Simulation summary

Within HSE06 hybrid DFT, a Ge atom (bonded to 1 Si at 2.36 Å and 2 Ge at 2.46 to 2.47 Å; 0.0 Å from the defect's centre; 0.5 Å into the Si0.25Ge0.75 from the interface) at a Ge dangling bond (backed by two Ge and one Si) (charge 0; spin moment 1 μB; 0.5 Å into the Si0.25Ge0.75 from the interface) in a stack of SiO2 on the (001) surface of relaxed Si0.25Ge0.75 (remark: one small model of the interface; the alloy is an ordered stand-in) is found to have an intrinsic-atomic-orbital (IAO) charge of Ge (ground state) of -0.06 e.